Computed values

When Si* on Rh(211) with 3.7 pre-adsorbed Si* per nm² (surface cell area 1.07 nm²) is calculated with rev-vdW-DF2, the Bader charge on the adsorbate (net) is 0.61 e, the Δφ on adsorption is -0.01 eV and the wavenumber of the stiffest harmonic adsorbate mode is 267 cm^-1.
When atomic N adsorbed on Ru(0001) precovered with 1.9 chd per nm² (1.59 nm² cell, chd: 1,3-cyclohexadiene) is calculated with rev-vdW-DF2, the Bader charge on the adsorbate (net) is -0.90 e, the Δφ on adsorption is 0.22 eV and the wavenumber of the stiffest harmonic adsorbate mode is 539 cm^-1.